Calculated properties

PET-OMAD-S (machine-learned potential) gives Ta2HfW2C5 (space group C2/m) a lowest zone-center optical phonon frequency (negative if imaginary) of 88.28 1/cm.
LAK predicts that BaSrHfTiO6 (space group P4/nmm) (remark: doubtful: it includes the strain energy of another functional's geometry) has a ΔE vs. F-43m order of 8.560 meV atom⁻¹.
GGA-PBEsol gives monoclinic NbTiSi4 (space group C2/m) a calculated Eg of 0.00 eV.
GGA-PBEsol gives rutile-type ZrO2 (space group P42/mnm) a lattice parameter a of 4.854 angstrom, a cell parameter along the c axis of 3.243 angstrom, a crystal density of 5.356 g/cm^3, a mean distance to the closest neighbouring atom of 2.098 angstrom, a min. Zr–1NN distance of 2.098 angstrom and a first-shell Zr bond distance (max.) of 2.100 angstrom. As measured, ZrO2 (monoclinic, P21/c) has a density of 5.83 g/cm³ (theoretical density).
HSE06@PBE predicts that KO (space group P-62m) has a calculated Eg of 4.22 eV.
r²SCAN predicts that cubic RuMo2Al (space group Fm-3m) has a mean atomic volume of 14.9 Å^3/atom.
PET-MAD-S 1.6 (machine-learned potential) gives trigonal ordered Mg0.25Zn0.75O (space group P3m1) ((0001) biaxial strain, ε = +0.5%) a mean atomic volume of 11.9 Å^3/atom.
GGA-PBEsol predicts that a 2D sheet of InGa5Te5Se (strained +2.25% along both in-plane axes) has a calculated Eg of 1.31 eV.